Calculations on trigonal Mo2STe3 (space group P3m1, no. 156) (P3m1 ordered phase, 22% dissimilar pairs) with rev-vdW-DF2 yield a unit-cell edge length a of 3.447 Å, a lattice parameter c of 13.69 Å, a density of 7.155 g/cm³ and an average distance from each atom to its closest neighbor of 2.634 Å.

Calculations on monoclinic Au3CuSn4 (space group C2/m, no. 12) ((001) plane strained biaxially by -1%) with r²SCAN yield a unit-cell edge length a of 13.02 Å, a cell parameter along the b axis of 4.294 Å, a lattice parameter c of 7.483 Å, a density of 10.79 g/cm³, an average distance from each atom to its closest neighbor of 2.717 Å and a smallest first-neighbour distance of gold of 2.603 Å.

Calculations on orthorhombic TaWMo2Se8 (space group Pmm2, no. 25) with PBE+D3(BJ) yield a unit-cell edge length a of 3.317 Å, a cell parameter along the b axis of 12.63 Å, a lattice parameter c of 5.754 Å, a density of 8.187 g/cm³, an average distance from each atom to its closest neighbor of 2.542 Å and a smallest first-neighbour distance of tungsten of 2.537 Å.

With PBE+U, we obtain for monoclinic Sr3CaCo2O6 (space group Cm, no. 8) a unit-cell edge length a of 13.57 Å, a cell parameter along the b axis of 3.789 Å, a lattice parameter c of 7.055 Å and a β (conventional cell) of 105.1 degrees.